InGaZnO4 in the amorphous state, O atom (neighbours Ga at 1.81 Å (which has 4 O), Zn at 1.96 Å (4 O), In at 2.00 Å (4 O); 2.56 Å from the defect) at an O vacancy (charge +2; the missing O was bonded to 2 In and 1 Zn; nearest metals In at 2.0 Å, In at 2.1 Å, Zn at 2.8 Å, Zn at 3.5 Å and Ga at 3.6 Å) by HSE06 ΔSCF on r2SCAN geometries (remark: not checked against measurements; a learned potential made the glass; includes a lasting rearrangement of the glass; without the cell's charged background, about 0.2 eV higher per unit of positive charge) → core-level O 1s binding-energy shift (relative to its element's mean in the defect-free film) 0.35 eV